Simulation summary

With GGA-PBEsol, we obtain for the (010) surface of FeNiB2 (space group Pmn21) (15.3 Å film) (remark: doubtful) a surface energy of 2.82 J/m2.